Simulation summary

| formula | case | functional | remark | N↑ − N↓ in the atom's Voronoi cell [electrons] |
|---|---|---|---|---|
| Si-I | Tc in an interstitial position, charge 0, spin 1/2, about D2d symmetry, nucleus: Si with 4 Si at 2.33 to 2.36 Å, 4.78 Å from the atom with the most spin, mean of 4 alike | PBEsol on HSE06 geometries | not a gapped ground state in this method; sensitive to the k-mesh | 0.008 |